At the PBEsol level, monoclinic ordered In$_{0.125}$Al$_{0.875}$N [Pm, monoclinic] shows a theoretical smallest valence-to-conduction band gap at the same k-point of 2.771 eV.

According to PBEsol, trigonal ordered In$_{0.5}$Ga$_{0.25}$Al$_{0.25}$N [P3m1, trigonal] (+0.8% biaxial strain in the (0001) plane) has a cell length a of 3.358 angstrom, a cell length c of 21.78 angstrom, a theoretical density of 5.968 g cm⁻³, an average distance from each atom to its closest neighbor of 1.986 angstrom, a shortest center-to-vertex distance in the Ga coordination polyhedron of 1.925 angstrom and a distance from Ga to its farthest first-shell neighbor of 2.027 angstrom.

According to WC, tetragonal In$_2$GaP$_3$ [I$\bar{4}$m2, tetragonal] has a hole effective mass m$_h$* harmonically averaged over directions of 0.143 mₑ.

According to PBEsol, monoclinic ordered Mg$_{0.75}$Hg$_{0.25}$Se [Pm, monoclinic] has a hole effective mass m$_h$* harmonically averaged over directions of 0.351 mₑ.

According to HSE06@PBE, monoclinic ordered SrHf$_{0.5}$Zr$_{0.5}$O$_3$ [P2$_1$/c, monoclinic] (+1.6% biaxial strain in the (001) plane) has a theoretical smallest valence-to-conduction band gap at the same k-point of 5.619 eV.

According to MS2, beta-quartz GeO$_2$ has a CBM effective mass of 0.37 mₑ.

According to LDA, Ba2TiPbO6 [P4/mmm] (remark: doubtful: it includes the strain energy of another functional's geometry) has an E$_f$ of -2.72 eV per atom.

At the PBE level, HfZrTi2O8 [Amm2] (remark: doubtful) shows a hole effective mass m$_h$* harmonically averaged over directions of 1.149 mₑ.

At the r2SCAN level, tetragonal Fe$_3$Co$_2$Ni [P4/mmm, tetragonal] (+5.4% shear strain between [100] and [001]) shows a magnetic moment per atom of 2.23 Bohr magnetons per atom.

According to PET-MAD-S 1.6 (machine-learned potential), half-Heusler MgCuSb [F-43m] (-1.5% biaxial strain in the (001) plane) has a wavenumber of the lowest-lying optical phonon at the Brillouin zone centre (negative if imaginary) of 164.7 1/cm.

According to PBEsol, hexagonal CaCo$_2$Zn$_9$ [P6/mmm, hexagonal] (-2.4% biaxial strain in the (0001) plane) (remark: doubtful: the average over energy may be far from the value at the Fermi level itself, and can even change the other way) has a DOS near E$_F$ (about ±0.4 eV) of 0.529 states/eV per atom.

According to PBE, WC-type TaC has a DOS near E$_F$ (about ±0.2 eV) of 0.807 states/eV per atom and an average v$_F$ of 3.744 10⁵ m/s.